Simulation summary

* CoMg2O8Ta2 in #15: r²SCAN+U effective hole mass along a direction tilted 2° from the c axis 4.3 m_0, b-axis hole effective mass 4.8 m_0
* Cl8Na2NpSr in #10: r²SCAN+rVV10 hole effective mass m_h* at 11° to the [101] axis 3.2 m_0, hole effective mass m_h* at 9° to the [10−1] axis 18 m_0, b-axis hole effective mass 39 m_0
* NaMgPSO3·9H2O in #4: r²SCAN+rVV10 effective mass of holes at 2° to the a-axis 3.9 m_0, b-axis hole effective mass 9.6 m_0, m_h* (2° from c*) 25 m_0
* CdI in #164: r²SCAN+rVV10 effective mass of holes in the a–b plane 5.1 m_0, effective mass of holes in the c direction 0.26 m_0
* GdBi3O4Cl4 in Pmm2: r²SCAN+rVV10 m*_h,a 0.91 m_0, b-axis hole effective mass 1.3 m_0, effective mass of holes in the c direction 48 m_0
* Sr2CdP2 in Cmc21: r²SCAN+rVV10 m*_h,a 0.25 m_0, b-axis hole effective mass 0.88 m_0, effective mass of holes in the c direction 1.5 m_0
* KNbO6Y2 in #12: r2SCAN b-axis hole effective mass 1.2 m_0, effective mass of holes at 4° to the a-axis 2.6 m_0
* AsPPb2Rb2 in #156: r²SCAN+rVV10 effective mass of holes in the a–b plane 0.77 m_0, effective mass of holes in the c direction 0.29 m_0
* CsBeUS4 in P21/m: r²SCAN+rVV10 b-axis hole effective mass 0.29 m_0, m*_h,a 0.65 m_0
* CrNbO4 in #12: r²SCAN+U effective mass of holes in the c direction 1.9 m_0, m_h* normal to the bc plane 7.4 m_0, b-axis hole effective mass 7.9 m_0
* RbMnAuCl6 in C2: r²SCAN+U+rVV10 m_h* (17° from c*) 15 m_0, b-axis hole effective mass 30 m_0
* AuRbSSe2U in #12: r²SCAN+rVV10 b-axis hole effective mass 2.4 m_0
* C11H9N5OS in #2: r²SCAN+rVV10 hole effective mass m_h* at 17° to the [1−11] axis 3.2 m_0, hole effective mass m_h* at 16° to the [10−1] axis 10 m_0
* Ca3MnI8 in R-3m: r²SCAN+U+rVV10 effective mass of holes in the a–b plane 1.9 m_0, effective mass of holes in the c direction 1.3 m_0
* Cu2LaO2ScSe2 in #99: r2SCAN effective mass of holes in the a–b plane 0.60 m_0, effective mass of holes in the c direction 2.6 m_0
* GeMnO6Te in #163: r²SCAN+U effective mass of holes in the a–b plane 15 m_0, effective mass of holes in the c direction 37 m_0
* HfMo6O24Tl8 in #12: r2SCAN hole mass 3° off the bc-plane normal 2.3 m_0, effective hole mass along a direction tilted 3° from the c axis 7.6 m_0, b-axis hole effective mass 8.9 m_0
* KO5PaTi in #15: r2SCAN effective hole mass along a direction tilted 6° from the c axis 1.3 m_0, b-axis hole effective mass 4.0 m_0, hole mass 6° off the bc-plane normal 18 m_0
* Na3GdI6 in C2: r²SCAN+rVV10 hole effective mass m_h* normal to the (001) plane 0.90 m_0, m*_h,a 2.3 m_0, b-axis hole effective mass 3.0 m_0
* CoDy2O14S2Te2 in #2: r²SCAN+U effective mass of holes at 7° to the a-axis 6.6 m_0, hole effective mass m_h* at 16° to the [11−1] axis 13 m_0
* Cs2F8Hg3 in #12: r2SCAN effective mass of holes in the c direction 2.7 m_0, b-axis hole effective mass 16 m_0
* Cu4HfS4 in #121: r2SCAN effective mass of holes in the a–b plane 2.1 m_0, effective mass of holes in the c direction 2.7 m_0
* Br5IRb6 in #12: r²SCAN+rVV10 m_h* (3° from c*) 7.6 m_0, effective mass of holes at 3° to the a-axis 10 m_0, b-axis hole effective mass 12 m_0
* Ag2O4Ru in #62: r2SCAN m*_h,a 2.1 m_0, effective mass of holes in the c direction 9.1 m_0, b-axis hole effective mass 34 m_0